Calculated properties

compound	space group	case	functional	remark	result
rhombohedral Ca2AlBiO6	R3	-	r2SCAN+D3(BJ)-ATM	-	computed VBM–CBM gap 2.51 eV
tetragonal BGe2P	I-42d	-	r2SCAN	-	formation energy from the elements -0.02 eV per atom
SrPbFeBiO6	F-43m	-	PET-OMat-S (machine-learned potential)	not the ground state	minimum optical phonon frequency ω_min at the Γ point (imaginary modes negative) -174.0 cm^-1
rhombohedral Ti2Cu3Ga	R-3m	-	r2SCAN	-	formation energy from the elements -0.27 eV per atom
trigonal InGa5P3As3	P3m1	-	HISS	-	computed VBM–CBM gap 1.35 eV
trigonal scandium oxysulphide (Sc2O2S)	P-3m1	+3% biaxial strain parallel to (0001), zero out-of-plane strain	sX-LDA	-	computed Eg (direct) 3.465 eV
orthorhombic Ga3PSb2	Pmm2	-	PBEsol	-	formation energy from the elements -0.17 eV per atom
Ta2V2GeSi	P4mm	-	r2SCAN	-	D(E) averaged from about 0.2 eV below to about 0.2 eV above EF 0.514 states/eV per atom
monoclinic LiHBrI	Pm	-	SCAN	doubtful: it includes the strain energy of another functional's geometry	formation energy from the elements -0.86 eV per atom
rhombohedral Rb3SbTe3	R3m	-	MACE-MPA-0 (machine-learned potential)	-	Voigt–Reuss–Hill shear modulus 5.43 GPa; E_Hill 13.84 GPa; C11 14.82 GPa; C12 4.97 GPa; C13 7.55 GPa; C33 28.49 GPa
MoPt2-type VPt2	-	+2% biaxial strain parallel to (001), zero out-of-plane strain	PET-MAD-S 1.6 (machine-learned potential)	without LO-TO splitting	highest phonon wavenumber at q = 0 (without LO–TO splitting) 187 cm^-1
monoclinic Ba4MgZn3Al2	Cm	-	r2SCAN	-	D(E) averaged from about 0.4 eV below to about 0.4 eV above EF 0.633 states/eV per atom; frequency of the highest optical mode at Γ in the computed cell 295.7 cm^-1; ΔE_mix vs. Immm Ba2Zn2Al and Immm Ba2Mg2Al 6.133 meV atom⁻¹
AlGa3P4	P3m1	+3.6% shear strain between [0001] and [1-100]	PBEsol	without LO-TO splitting	highest phonon wavenumber at q = 0 (without LO–TO splitting) 442 cm^-1
RuRh2Ag	P4/mmm	-	HSE12s	-	D(E) averaged from about 0.2 eV below to about 0.2 eV above EF 0.736 states/eV per atom; average vF 5.582 10⁵ m/s
Zn3CoN	P4/mmm	-	PBEsol	-	net magnetization 0.11 μ_B/atom
rhombohedral Y2InAlS6	R3	-	r2SCAN	-	minimum optical phonon frequency ω_min at the Γ point (imaginary modes negative) 80.00 cm^-1; ⟨ε∞⟩ 6.568; zero-frequency electronic refractive index (directional average) 2.563; birefringence (ne − no) -0.005